First-principles data

Mg2WO5 in Cmcm by derived from HSE06, and from the study of self-trapping (r2SCAN, with the carrier's self-interaction removed), with any spin-orbit correction -> calculated band gap, with any spin-orbit shift, less the depth of the self-trapped electron's level 2.79 eV
orthorhombic RuRh(101) surface in Pmma, #51 by r2SCAN -> work function 4.62 eV